According to DFT-r2SCAN, the francium rubidium lead fluoride Fr2RbPbF6 in Fm-3m has a main component Vzz of the EFG tensor at Fr of 0.029 ×10²¹ V/m², an asymmetry parameter of the electric field gradient at Fr of 0.00, a main component Vzz of the EFG tensor at Rb of 0.097 ×10²¹ V/m², an asymmetry parameter of the electric field gradient at Rb of 0.00, a magnitude of the Rb quadrupole coupling constant of 0.312 MHz and a highest ν_NQR(Rb) of 0.156 MHz.
At the DFT-r2SCAN level, the gadolinium ruthenium carbide GdRuC2 in Cmcm shows an ε″ (interband, 3 eV) of 12 and an ε″ (interband, 5 eV) of 8.2.